Simulation summary

Q: What does r2SCAN+rVV10 give for an Al atom (bonded to 3 C, and to N of the surface) of intact adsorbed AlEt3 on Si(100)-(2×1), with one NH2 and one H on each dimer, and every NH2 on the same side of the row (coverage 0.85 per nm²)?
A: The shortest bond length Al-C is 1.99 Å, the longest bond length Al-C is 2.00 Å, the bond length Al-N (to the surface) is 2.05 Å and the height above the adsorbate-free surface's top heavy atom is 1.8 Å.